First-principles data

According to r2SCAN-D4/SMD//B3LYP-D4, the reaction of Si(OH)3-N(SiH3)2 (cluster model of silicon nitride) with acetic acid in water that cleaves the Si-N bond (3 further explicit waters, etchant at 1 mol/L, associative path) (remark: this method missed its lab check) has a Gibbs energy of the reactant complex relative to the separated reactants (25 °C) of 10.3 kJ/mol, a Gibbs energy of the first transition state relative to the separated reactants (Si-O forms, 25 °C) of 71.9 kJ/mol, a Gibbs energy of the intermediate relative to the separated reactants (adduct, 25 °C) of 45.1 kJ/mol, a Gibbs energy of the second transition state relative to the separated reactants (Si-N breaks, 25 °C) of 47.3 kJ/mol and a Gibbs energy of the product complex relative to the separated reactants (25 °C) of 0.9 kJ/mol. At the harmonic transition-state theory on optB88-vdW//rev-vdW-DF2 level, hydrogen abstraction from HCOOH* by acac*, yielding HCOO* and Hacac*, on Ir(100) (Hacac: acetylacetone (enol), acac: acetylacetonate) (remark: the same calculation in rev-vdW-DF2 missed its lab check on barriers; the barrier may be too low, as DFT didn't follow the whole path) shows a log10 of the backward rate constant in s⁻¹ (300 °C, per site at unit coverages) of 6.5. At the rev-vdW-DF2 on r2SCAN+rVV10 geometries level, the reaction Si-O + CH3OH → Si-OCH3 + H-O of one molecule with one Si-O bond in vitreous Si2N2O (at one 1.64 Å bond picked as typical, with the attacked Si bonded to 1 O and 3 N, and the leaving O to 2 Si at an angle of 114° to the bond) (remark: the same calculation in r2SCAN+rVV10 missed its lab check on reaction energies; a learned potential made the glass; other bonds change too; the attacked bond doesn't fully break) shows a reaction energy (from the free gas and the empty glass, negative if favourable) of 2.69 eV. According to HSE06, Vac_Zr in zircon-type ZrSiO4 (net spin 0 μB at charge -2 and 1 μB at charge -3) (remark: a lower electronic state was found; one charge is never the lowest (negative U); the carrier changes its orbital on the way; one vibration describes it poorly; from an extrapolated curve; such barriers missed their lab check, and real ones can be far lower) has a classical capture barrier from the configuration-coordinate curves (electron capture at charge -2) of 0.02 eV.